DFT results

With r2SCAN, we obtain for Y4Au3Ge (space group Pmm2) a heat of formation of -0.95 eV atom⁻¹. Calculations on ZrH2Cl6 (space group C2/c, monoclinic) with HSE06 yield a computed E_gap of 4.69 eV. Calculations on Cs2H6TeO6Cl2 (space group P21/c, monoclinic) with r2SCAN shifted to the HSE06 gap yield a refractive index (589 nm, 49° from c) of 1.64, a refractive index along the b axis at 589 nm of 1.65 and a RI at 589 nm (vibration direction 31° from a) of 1.65. Calculations on As2P (space group Cm, monoclinic) with r2SCAN+rVV10 shifted to the HSE06 gap yield a computed onset–gap separation (E_onset − E_gap) of 0.41 eV, a photon energy hν at the 10 per micron onset of direct absorption of 2.07 eV, an α_direct at λ = 589 nm of 10 per μm and a theoretical maximum power conversion efficiency of a 0.5 μm thick solar cell from direct absorption of 17.2 %.